{"formula": "corundum (Al2O3)", "case": "N_O–Zn_Al complex, charge -1, spin 1/2, about C1 symmetry, nucleus: Al with 5 O at 1.87 to 1.98 Å and 1 N at 1.88 Å, 1.88 Å from the atom with the most spin", "xc": "DD-PBE0 on HSE06 geometries", "remark": "the isotropic part lacks core polarization", "isotropic hyperfine parameter a for ²⁷Al [MHz]": -28.1, "b(²⁷Al) = (A∥ − A_iso)/2 [MHz]": 1.34}
{"formula": "wurtzite AlN", "case": "Ni_Al, charge 0, spin 3/2, about C3v symmetry, nucleus: Al with 4 N at 1.88 to 1.90 Å, 3.11 Å from the atom with the most spin, mean of 6 alike", "xc": "PBEsol on HSE06 geometries", "remark": "the isotropic part lacks core polarization", "isotropic hyperfine parameter a for ²⁷Al [MHz]": 1.69, "b(²⁷Al) = (A∥ − A_iso)/2 [MHz]": 0.65}